First-principles data

Q: What does harmonic transition-state theory on RPBE//rev-vdW-DF2 give for the elementary step SiHCl3* → SiHCl2* + Cl* on the Si-precovered (15.8 per nm²) Si-terminated PtSi(011) surface, axes b < a < c (1.58 nm² cell) (remark: the search may have missed a lower arrangement of the layer; the saddle is mainly another motion than the bond's breaking; the reactant is unbound in this method, so this means little)?
A: The log10 of the forward rate constant in s⁻¹ (200 °C) is 4.1, the log10 of the forward rate constant in s⁻¹ (300 °C) is 5.5 and the log10 of the forward rate constant in s⁻¹ (400 °C) is 6.5.

Task: estimate the harmonic transition-state theory on optB88-vdW//rev-vdW-DF2 result for the reaction SiH3OCH(CH3)2* → CH3CH(CH3)O* + SiH3* on Si/Ti-terminated C54-TiSi2(131) (axes a < b < c) (remark: the same calculation in rev-vdW-DF2 missed its lab check on barriers; no saddle, as the path falls straight to the products).
Answer: log10 of the forward rate constant in s⁻¹ (200 °C) 13.0, log10 of the forward rate constant in s⁻¹ (300 °C) 13.1, log10 of the forward rate constant in s⁻¹ (400 °C) 13.1, log10 of the backward rate constant in s⁻¹ (300 °C, per site at unit coverages) 5.8 and log10 of the reaction probability per collision from the gas (300 °C) 0.0

Q: What does harmonic transition-state theory on rev-vdW-DF2 give for decomposition of surface-bound W(cyclo-CCHCHCHCH) to adsorbed W and adsorbed cyclo-CCHCHCHCH on tungsten (110) (remark: this method missed its lab check on barriers; an adsorbate's ring lies on the surface, and has nearly left its metal; no saddle, and the path may rise further)?
A: The log10 of the forward rate constant in s⁻¹ (200 °C) is 8.0, the log10 of the forward rate constant in s⁻¹ (300 °C) is 8.7 and the log10 of the forward rate constant in s⁻¹ (400 °C) is 9.2.

Task: estimate the harmonic transition-state theory on optB88-vdW//rev-vdW-DF2 result for the loss of cyclo[CH2CHCHCHCHCH] from adsorbed Ru(cyclo[CH2CHCHCHCHCH]), leaving adsorbed Ru and adsorbed cyclo[CH2CHCHCHCHCH], on ruthenium(10-15) covered beforehand with 11.8 O per nm² (1.35 nm² cell) (remark: the same calculation in rev-vdW-DF2 missed its lab check on clean surfaces' barriers; the layer rearranges into a higher form than its reference, and a lower one may exist; the barrier may be too high, as the path starts above the reactants' lowest state; the search may have missed a lower arrangement of the layer; a lower path may have been missed; only an estimate, as no saddle converged).
Answer: log10 of the forward rate constant in s⁻¹ (200 °C) -3.4, log10 of the forward rate constant in s⁻¹ (300 °C) -0.6 and log10 of the forward rate constant in s⁻¹ (400 °C) 1.4

Task: estimate the harmonic transition-state theory on RPBE//rev-vdW-DF2 result for the reaction HfH(cyclo[CCHCHCHCH])(NH)* → HfH(cyclo[CCHCHCHCH])* + NH* on Hf/N-terminated HfN(100).
Answer: log10 of the forward rate constant in s⁻¹ (200 °C) -11.1, log10 of the forward rate constant in s⁻¹ (300 °C) -7.0, log10 of the forward rate constant in s⁻¹ (400 °C) -4.1 and log10 of the backward rate constant in s⁻¹ (300 °C, per site at unit coverages) 7.8

Q: What does harmonic transition-state theory on RPBE//rev-vdW-DF2 give for the reaction Zr(CH3O)(MeCp)2(CH3)* → Zr(cyclo[C(CH3)CHCCHCH])(CH3O)(MeCp)(CH3)* + H* on Al-terminated D023-ZrAl3(110) (remark: the reactant is unbound in this method, so this means little)?
A: The log10 of the forward rate constant in s⁻¹ (200 °C) is 3.3, the log10 of the forward rate constant in s⁻¹ (300 °C) is 5.0 and the log10 of the forward rate constant in s⁻¹ (400 °C) is 6.2.

Task: estimate the harmonic transition-state theory on rev-vdW-DF2 result for the reaction of adsorbed H2O with adsorbed fluorine to form adsorbed HF and adsorbed OH on Al/Cu-terminated θ-CuAl2(101) (remark: this method missed its lab check on barriers; a lower minimum lies just before the saddle).
Answer: log10 of the forward rate constant in s⁻¹ (200 °C, per site at unit coverages) 6.4, log10 of the forward rate constant in s⁻¹ (300 °C, per site at unit coverages) 7.7 and log10 of the forward rate constant in s⁻¹ (400 °C, per site at unit coverages) 8.7

Task: estimate the harmonic transition-state theory on rev-vdW-DF2 result for N(CH3)2 loss from Al(CH2CHCH2)(N(CH3)2)* to give Al(CH2CHCH2)* + N(CH3)2* on NiAl(100) (Al-terminated) (remark: this method missed its lab check on barriers).
Answer: log10 of the forward rate constant in s⁻¹ (200 °C) 4.7, log10 of the forward rate constant in s⁻¹ (300 °C) 6.2, log10 of the forward rate constant in s⁻¹ (400 °C) 7.2 and log10 of the backward rate constant in s⁻¹ (300 °C, per site at unit coverages) 5.9

Q: What does harmonic transition-state theory on rev-vdW-DF2 give for BHOC(CH3)(CHC(CH3)(O))(ads) → BOC(CH3)(CHC(CH3)(O))(ads) + H(ads) on Rh(100) (remark: this method missed its lab check on barriers; a bond is so stretched that an adsorbate may be little more than its pieces)?
A: The log10 of the forward rate constant in s⁻¹ (200 °C) is 13.0, the log10 of the forward rate constant in s⁻¹ (300 °C) is 13.1 and the log10 of the forward rate constant in s⁻¹ (400 °C) is 13.1.

Task: estimate the harmonic transition-state theory on rev-vdW-DF2 result for SiF3CH3* → SiF2CH3* + F* on Si/Ti-terminated Ti5Si3(0001) (remark: this method missed its lab check on barriers; the program warned about an electronic state).
Answer: log10 of the forward rate constant in s⁻¹ (200 °C) 12.3, log10 of the forward rate constant in s⁻¹ (300 °C) 12.3, log10 of the forward rate constant in s⁻¹ (400 °C) 12.4, log10 of the backward rate constant in s⁻¹ (300 °C, per site at unit coverages) -1.2 and log10 of the reaction probability per collision from the gas (300 °C) 0.0

Q: What does harmonic transition-state theory on rev-vdW-DF2 give for the reaction CH3CH2O* → CH3CHO* + H* on Pt(111) (remark: this method missed its lab check on barriers)?
A: The log10 of the forward rate constant in s⁻¹ (200 °C) is 12.6, the log10 of the forward rate constant in s⁻¹ (300 °C) is 12.7, the log10 of the forward rate constant in s⁻¹ (400 °C) is 12.8 and the log10 of the backward rate constant in s⁻¹ (300 °C, per site at unit coverages) is 8.3.

Q: What does harmonic transition-state theory on RPBE//rev-vdW-DF2 give for the reaction Mo(CH2CHCH2)Cp(CO)2* + O* → Mo(CH2CHCH2)Cp(CO)* + CO2* on Mo(110) precovered with 9.1 O per nm² (1.75 nm² cell) (remark: the barrier may be too high, as the path starts above the reactants' lowest state; a lower path, on which other bonds change too, may exist; no saddle, and the path may rise further; may be too fast, as any rise to the separated fragments isn't counted)?
A: The log10 of the forward rate constant in s⁻¹ (200 °C, per site at unit coverages) is -4.8, the log10 of the forward rate constant in s⁻¹ (300 °C, per site at unit coverages) is -1.6 and the log10 of the forward rate constant in s⁻¹ (400 °C, per site at unit coverages) is 0.6.

Q: What does harmonic transition-state theory on r²SCAN+rVV10//rev-vdW-DF2 give for the reaction Ir(acac)(CO)2* + O* → Ir(CO)2* + CH3C(O)2CHC(CH3)O* on Ir(111) precovered with 5.0 O per nm² (1.61 nm² cell, acac: acetylacetonate) (remark: the same calculation in rev-vdW-DF2 missed its lab check on clean surfaces' barriers; the barrier may be too high, as the path starts above the reactants' lowest state; only an estimate, as no saddle converged; may be too fast, as any rise to the separated fragments isn't counted)?
A: The log10 of the forward rate constant in s⁻¹ (200 °C, per site at unit coverages) is -5.8, the log10 of the forward rate constant in s⁻¹ (300 °C, per site at unit coverages) is -2.4 and the log10 of the forward rate constant in s⁻¹ (400 °C, per site at unit coverages) is 0.0.

Task: estimate the harmonic transition-state theory on RPBE//rev-vdW-DF2 result for the reaction Co(EtCp)2* + O* → Co(cyclo[C(CHCH3)CHCHCHCH])(EtCp)* + OH* on Co(0001) (remark: no saddle, and the path may rise further).
Answer: log10 of the forward rate constant in s⁻¹ (200 °C, per site at unit coverages) 2.7, log10 of the forward rate constant in s⁻¹ (300 °C, per site at unit coverages) 4.5 and log10 of the forward rate constant in s⁻¹ (400 °C, per site at unit coverages) 5.7

Task: estimate the harmonic transition-state theory on RPBE//rev-vdW-DF2 result for the reaction Si2Cl6* → 2 SiCl3* on Ni/Si-terminated NiSi(010) (axes b < a < c) (remark: a lower path, on which other bonds change too, may exist; DFT didn't follow the whole path; the reactant is unbound in this method, so this means little).
Answer: log10 of the forward rate constant in s⁻¹ (200 °C) 3.4, log10 of the forward rate constant in s⁻¹ (300 °C) 5.0 and log10 of the forward rate constant in s⁻¹ (400 °C) 6.0

Q: What does harmonic transition-state theory on r²SCAN+rVV10//rev-vdW-DF2 give for the reaction Mo(cyclo[CCHCHCHCHCH])* → Mo* + cyclo[CCHCHCHCHCH]* on Mo/Si-terminated tetragonal MoSi2(110) (remark: the same calculation in rev-vdW-DF2 missed its lab check on barriers; DFT didn't follow the whole path)?
A: The log10 of the forward rate constant in s⁻¹ (200 °C) is -3.4, the log10 of the forward rate constant in s⁻¹ (300 °C) is -0.6, the log10 of the forward rate constant in s⁻¹ (400 °C) is 1.4 and the log10 of the backward rate constant in s⁻¹ (300 °C, per site at unit coverages) is 11.5.

Task: estimate the harmonic transition-state theory on r²SCAN+rVV10//rev-vdW-DF2 result for the reaction Co(CH3N(CH2)CH2CH2N(CH3)CH3)* → Co* + CH3N(CH2)CH2CH2N(CH3)CH3* on Co/Si-terminated CoSi2(110) (remark: the same calculation in rev-vdW-DF2 missed its lab check on barriers; an earlier saddle may be higher).
Answer: log10 of the forward rate constant in s⁻¹ (200 °C) 6.2, log10 of the forward rate constant in s⁻¹ (300 °C) 7.4, log10 of the forward rate constant in s⁻¹ (400 °C) 8.2 and log10 of the backward rate constant in s⁻¹ (300 °C, per site at unit coverages) 3.7

Task: estimate the harmonic transition-state theory on optB88-vdW//rev-vdW-DF2 result for the reaction Ru(acac)2(CO)2* → Ru(acac)2(CO)* + CO* on Al-terminated RuAl(100) precovered with 14.9 Al per nm² (1.61 nm² cell, acac: acetylacetonate) (remark: the same calculation in rev-vdW-DF2 missed its lab check on clean surfaces' barriers; the program warned about an electronic state; an adsorbed state may be short-lived; the layer is metastable; may be too fast, as any rise to the separated fragments isn't counted).
Answer: log10 of the forward rate constant in s⁻¹ (200 °C) 3.3, log10 of the forward rate constant in s⁻¹ (300 °C) 5.1 and log10 of the forward rate constant in s⁻¹ (400 °C) 6.3

Task: estimate the harmonic transition-state theory on rev-vdW-DF2 result for the elementary step HCO* → CO* + H* on the Si-terminated (210) surface of HfSi (cell with b < c < a) (remark: this method missed its lab check on barriers).
Answer: log10 of the forward rate constant in s⁻¹ (200 °C) 7.9, log10 of the forward rate constant in s⁻¹ (300 °C) 8.9, log10 of the forward rate constant in s⁻¹ (400 °C) 9.6 and log10 of the backward rate constant in s⁻¹ (300 °C, per site at unit coverages) 9.6

Task: estimate the harmonic transition-state theory on r²SCAN+rVV10//rev-vdW-DF2 result for the reaction Ta(CH3)3Cl2* → Ta(CH3)2Cl2* + CH3* on Si-terminated TaSi2(10-12) precovered with 3.9 N(CH3)2 per nm² (1.53 nm² cell) (remark: the same calculation in rev-vdW-DF2 missed its lab check on clean surfaces' barriers; the layer rearranges into a higher form than its reference, and a lower one may exist; getting through the layer probably has a higher barrier; may be too fast, as any rise to the separated fragments isn't counted).
Answer: log10 of the forward rate constant in s⁻¹ (200 °C) -15.5, log10 of the forward rate constant in s⁻¹ (300 °C) -11.4, log10 of the forward rate constant in s⁻¹ (400 °C) -8.6 and log10 of the reaction probability per collision from the gas (300 °C, if the layer doesn't block it) -24.2

Task: estimate the harmonic transition-state theory on optB88-vdW//rev-vdW-DF2 result for the reaction SiH2I2* → SiHI2* + H* on Ru/Si-terminated CsCl-type RuSi(110) with 3.1 PF3 per nm² preadsorbed (0.97 nm² cell) (remark: the same calculation in rev-vdW-DF2 missed its lab check on clean surfaces' barriers; it may split as it lands).
Answer: log10 of the forward rate constant in s⁻¹ (200 °C) 12.6, log10 of the forward rate constant in s⁻¹ (300 °C) 12.7 and log10 of the forward rate constant in s⁻¹ (400 °C) 12.7

Q: What does harmonic transition-state theory on rev-vdW-DF2 give for *Ta(CH3O)(NH2) → *Ta(CH3OH)(NH) on ε-TaN(10-11) (N-terminated) (remark: this method missed its lab check on barriers)?
A: The log10 of the forward rate constant in s⁻¹ (200 °C) is -4.7, the log10 of the forward rate constant in s⁻¹ (300 °C) is -1.7, the log10 of the forward rate constant in s⁻¹ (400 °C) is 0.4 and the log10 of the backward rate constant in s⁻¹ (300 °C) is 8.7.

Q: What does harmonic transition-state theory on RPBE//rev-vdW-DF2 give for the reaction CH3CNCH3* → CH3NCCH2* + H* on Al/Cu-terminated η2-CuAl(001) (axes b < c < a)?
A: The log10 of the forward rate constant in s⁻¹ (200 °C) is 0.0, the log10 of the forward rate constant in s⁻¹ (300 °C) is 2.1, the log10 of the forward rate constant in s⁻¹ (400 °C) is 3.6 and the log10 of the backward rate constant in s⁻¹ (300 °C, per site at unit coverages) is 4.8.

Q: What does harmonic transition-state theory on RPBE//rev-vdW-DF2 give for Mo(cyclo[CCHCHCHCHCH])(C6H6)* dissociation on Si-terminated Mo5Si3(110) (forming Mo(C6H6)* + cyclo[CCHCHCHCHCH]*)?
A: The log10 of the forward rate constant in s⁻¹ (200 °C) is 2.4, the log10 of the forward rate constant in s⁻¹ (300 °C) is 4.2, the log10 of the forward rate constant in s⁻¹ (400 °C) is 5.5 and the log10 of the backward rate constant in s⁻¹ (300 °C, per site at unit coverages) is -2.4.